Simulation summary

## tetragonal Fe₆CoSi (P4/mmm), +1.5% biaxial strain parallel to (110), zero out-of-plane strain
PBEsol results
remark: doubtful
strain energy: 6.545 meV per atom

## trigonal Ta₄V₅ (P3̄m1), using the Ta₄Nb₅ cell parameters
HSE12s results
theoretical band gap: 0.00 eV

## orthorhombic MnZnF₄ (Pnc2)
r²SCAN results
remark: not the ground state
average electron effective mass: 0.47 m₀

## hexagonal LaIrZn (P6̄2m)
optB88-vdW results
remark: doubtful: it includes the strain energy of another functional's geometry
E_f: -0.69 eV per atom

## triclinic C₇H₇ClO₄ (P1̄), P = 1 GPa
OFR2 results
remark: doubtful
hole conductivity effective mass (directional harmonic mean): 4.117 m₀

## hexagonal Fe₃SiTe₂ (P6₃/mmc)
LDA results
density of states N(E) averaged over approximately EF ± 0.4 eV: 0.756 states/eV per atom
spin polarization near the Fermi level: -23.31 %
maximum local spin moment: 2.533 μ_B

## tetragonal SrZrN₂ (I4̄2d)
r2SCANh results
theoretical band gap: 3.27 eV

## Zn4SSe2Te (Pmm2), at 1 GPa
PBEsol results
remark: doubtful: the k-mesh, or the interpolation on it, may be too coarse
low-frequency dielectric constant: 10.5